Computed values

DFT (PBEsol) run on Li8TiO6 (P63cm), neutral Li vacancy (5-fold site), 30-atom cell finished: mean outward shift of the defect site's first shell of neighbours = 0.052 Å, largest shift of a host atom = 0.256 Å
DFT (PBEsol) run on Sn4CuPd3 (P-3m1) (remark: doubtful: it includes the strain energy of another functional's geometry) finished: formation energy = -0.4 eV per atom
r2SCAN+rVV10 run on TiHfSi3Ge (Cm), Mg replacing Ti (MgTi) (site 1 of 2), 1 out of 4 finished: density of states within about 0.4 eV of the Fermi level = 0.224 states/eV per atom
MACE-MPA-0 (machine-learned potential) run on TaSSe (P63mc) (remark: doubtful: it includes the strain energy of another functional's geometry) finished: formation energy = -0.9 eV per atom
DFT (PBE) run on Zr2SnPtS8 (C2/m) finished: bulk modulus = 36 GPa
PET-OMat-S+D3(BJ) (machine-learned potential) run on lithium gallium disulfide (P3m1), neutral vacancy on the Ga sublattice (VGa), 36-atom supercell, referenced to the pure elements finished: formation energy = 4.3 eV
HSE06 hybrid DFT run on Mo4SSe4Te3 (Pm) finished: calculated band gap = 1.1 eV
LAK run on (11-20) SnPb2SSe2 surface (P3m1), film thickness 8.6 Å finished: ionization energy = 4.6 eV